Crystal, Method, Average ACBN0 Hubbard U on the p orbitals of the most electronegative anion [eV]
ilmenite-type ZnGeO3, PBEsol with ACBN0's U's, 5.6